Compound	System	Functional	Remark	Interlayer binding energy (per interface) [meV/Å²]
5-layer MoS2 in AbA CaC BcB CaC AbA stacking	bottom-up stacking notation, uppercase anions	rev-vdW-DF2	not checked against measurements; this method probably binds layers somewhat too strongly	22.66